First-principles data

We ran PBEsol on Al5 Ni4 Ru1 [C2/m] and found that its volume is 12.1 Å³/atom.
When a (1 1 0) slab of Bi1 Ga1 Sn1 [I4mm] (thickness t = 12.2 Å) is calculated with WC, the calculated band gap is 0.00 eV.